{"compound": "RbK2InBr4", "space_group": "P2/m, monoclinic", "method": "HSE06", "computed E_g^dir [eV]": 3.99, "computed E_g (with SOC) [eV]": 3.91}
{"compound": "C4H2N2O4", "space_group": "P212121", "method": "HSE06", "computed E_g^dir [eV]": 3.19, "computed E_g (with SOC) [eV]": 3.19}